First-principles data

clean (001) surface of monoclinic WO3, ordered monolayer of the thiol C11H24S (R-SH → RS* + H*, R = undecyl, H* on a surface anion), surface density 3.69 molecules per nm², 2 in each cell by r2SCAN+rVV10 on rev-vdW-DF2 geometries (remark: this kind of calculation missed its lab check; such changes were mostly too negative; protons moved, so the layer isn't quite the equation's product) -> work function change upon coating (vacuum level shift, no band bending) -1.92 eV
clean tantalum (110) surface, ordered monolayer of the thiol C4H10S (R-SH → RS* + ½ H2, R = butyl), surface density 5.21 molecules per nm², 2 in each cell by r2SCAN+rVV10 on rev-vdW-DF2 geometries (remark: this kind of calculation missed its lab check; such changes were mostly too negative) -> Φ_coated − Φ_uncoated -2.78 eV
bare Co(0001), ordered monolayer of the carboxylic acid C12H24O2 (R-COOH → RCOO* + ½ H2, R = undecyl), 3.81 molecules per nm², 1 per cell by BEEF-vdW on rev-vdW-DF2 geometries (remark: this kind of calculation missed its lab check; such changes were mostly too negative) -> Φ_coated − Φ_uncoated -1.15 eV
clean molybdenum (110) surface, ordered monolayer of the carboxylic acid C11H5F17O2 (R-COOH → RCOO* + ½ H2, R = 1H,1H,2H,2H-perfluorodecyl), surface density 3.58 molecules per nm², 1 in each cell by rev-vdW-DF2 (remark: this kind of calculation missed its lab check; such changes were mostly too negative; a carboxylate has bent over, and binds through its carbon too) -> Φ_coated − Φ_uncoated 0.74 eV